Co_4 cluster on the clean α-MoO₃(010) surface, lowest form found, unreacted with the surface; r2SCAN+rVV10 (remark: this method missed its lab check; may include a change of the surface itself; an atom lies within the surface; the flat form isn't level; the reference is hcp Co, though this method puts fcc lower); energy per atom relative to the bulk metal 0.96 eV
a 2-atom Nb cluster on bare InP(110), lowest form found, including any reaction with the surface; r2SCAN+rVV10 (remark: this method missed its lab check; an atom lies within the surface; the lowest form lies wholly beneath the top layer; it reacts with the surface, and a lower structure may well be missing); energy per atom relative to the bulk metal 0.86 eV; binding energy per atom against free atoms (positive if bound) 5.90 eV